Simulation summary

I41md TaAs(001) on Pnnm Bi2O2S(021); r2SCAN+rVV10 with HSE06 band edges (remark: this method failed a lab check: a barrier's change between two metals on one substrate); p-type Schottky barrier height: 1.54 eV
Zn0.6Ti0.4O1.4/4H-SiC stack; r2SCAN with hybrid band edges (remark: a learned potential made the glass); valence-edge offset (barrier for holes): 1.814 eV